Within HSE06@PBE, GaPN2O (space group Cm) (-1.5% biaxial strain in the (001) plane) is found to have a computed smallest direct gap of 5.972 eV.

SbBr3 (space group C2/m) (-2.4% uniaxial strain along [100], other dimensions held) was studied in r2SCAN+D4, where its computed band gap equals 2.45 eV.

Within PBE, CaZnO2 (space group P-4m2) is found to have an average electron effective mass of 0.32 m0.

hexagonal Na3Sb (space group P63/mmc) (at 4 GPa) was studied in r2SCAN, where its relative change in volume ΔV/V_0 equals -12.96 %.

AlGa3N4 (space group P3m1) (-2.25% uniaxial strain along [11-20]) was studied in PBEsol, where its average electron effective mass equals 0.21 m0.

2H-WSe2 (space group P6_3/mmc) (at p = 6 GPa) was studied in PBE+D3(BJ), where its static ε_r equals 14.8. Experimentally, WSe2 (P63/mmc) at ambient pressure has a static permittivity of 16 (in the basal plane).

Within PBEsol, Ag2InSn (space group P3m1) (+0.8% biaxial strain in the (0001) plane) is found to have a mean in-plane stress σ_∥ (positive = tensile) of 0.852 GPa.

Within WC, WMoS2Se2 (space group P3m1) is found to have a directionally averaged hole effective mass (harmonic mean) of 0.789 m0.